Calculated properties

Within r2SCAN, a Bi_Te center (next to 1 Cd and 3 Hg) in rhombohedral Cd3HgS2Te2 (space group R3m) (on 1 of 8 sublattice sites) is found to have a substitutional energy of 1.26 eV.

Within HSE06, a La_Sr center (15-fold site) in triclinic PtSn3Sr3 (space group P-1) (on 1 of 12 sublattice sites) is found to have a substitutional energy of -0.75 eV.

Within BLYP, Mo substituting for Hf in HfRhNiZn (space group I-4m2) (1 in 8) (remark: doubtful: it includes the strain energy of another functional's geometry) is found to have a substitutional energy of 2.14 eV.

V substituting for Si in Nb5Si3 (space group P63/mcm) (1 in 12) was studied in r²SCAN+SOC (remark: doubtful: it includes the strain energy of another functional's geometry), where its substitutional energy equals 2.36 eV.

A Ga_Hf center in monoclinic HfS3 (space group P21/m) (on 1 of 8 sublattice sites) was studied in MACE-MPA-0+D3(BJ) (machine-learned potential), where its substitutional energy equals 4.59 eV.

A Zn_Ag center in orthorhombic AgFe2S3 (space group Cmce) (on 1 of 4 sublattice sites) was studied in PET-OMat-S (machine-learned potential), where its substitutional energy equals -0.70 eV.

A Te_Sn center in orthorhombic Ca2O4Sn (space group Pbam) (on 1 of 8 sublattice sites) was studied in PBEsol, where its substitutional energy equals 2.62 eV.

Within r²SCAN-L, an As_N center in orthorhombic CNNb2 (space group Cmc21) (on 1 of 8 sublattice sites) (remark: doubtful: it includes the strain energy of another functional's geometry) is found to have a substitutional energy of 3.91 eV.